Calculated properties

formula & symmetry & case & functional & remark & result \\
\hline
GaAu$_2$Ba$_5$ & I4/mcm & neutral V$_\text{Ga}$ center, 32-atom supercell, elemental reference states & SevenNet-l3i5 (machine-learned potential) & - & formation enthalpy 0.98 eV \\
Zn$_2$Pd$_2$Zr & P4/mbm & - & DFT-HSE06 & - & calculated band-gap energy 0.00 eV \\
TiZrRb$_4$Sb$_4$ & I222 & - & PET-OMat-S (machine-learned potential) & - & cell volume per atom 43.2 Å3/atom \\
LaSrSi$_4$ & I-4m2 & (1 0 0) surface plane, 6.6 Å thick layer & DFT-HSE06 & - & calculated band-gap energy 0.00 eV \\
V$_8$Ti$_3$Zr & P3m1 & Mg$_\text{Ti}$ center (next to 1 Ti, 12 V and 3 Zr), 1 in every 9 substituted & DFT-PBEsol & - & near-Fermi-level density of states (DOS, window half-width ≈ 0.4 eV) 1.540 states/eV per atom \\
Rh$_5$Y$_4$Mg & P4/mmm & Ti$_\text{Y}$ center (14-fold site), 1 in every 16 substituted & r2SCAN+SOC & doubtful: it includes the strain energy of another functional's geometry & substitution energy 0.38 eV \\
In$_3$CuIr$_2$Mg$_3$ & P-62m & (10-10) surface plane, 13.2 Å thick layer & r2SCAN+D3(BJ)-ATM & - & γ$_{surf}$ 1.52 J/m² \\
TiLaO$_3$ & C2/m & (0 0 1) surface plane, 11.7 Å thick layer & DFT-r2SCAN & - & ionization energy 2.68 eV \\
IrCo5Al6 & C2/m & Cu substituting for Co (site 1 of 3), 1 in 15 & MACE-MPA-0 (machine-learned potential) & - & substitution energy 0.79 eV \\
Zn$_2$Pt$_3$ & R-3m & - & r2SCAN+SOC & - & near-Fermi-level density of states (DOS, window half-width ≈ 0.2 eV) 0.489 states/eV per atom \\
A15 AlNb$_3$ & - & Pt$_\text{Al}$ center, x_Pt = 25% & DFT (LDA) & - & near-Fermi-level density of states (DOS, window half-width ≈ 0.4 eV) 1.020 states/eV per atom \\
hcp Sn & P6$_3$/mmc & (11-20) surface plane, 10.1 Å thick layer & DFT-r2SCAN & doubtful & near-Fermi-level density of states (DOS, window half-width ≈ 0.2 eV) 0.554 states/eV per atom \\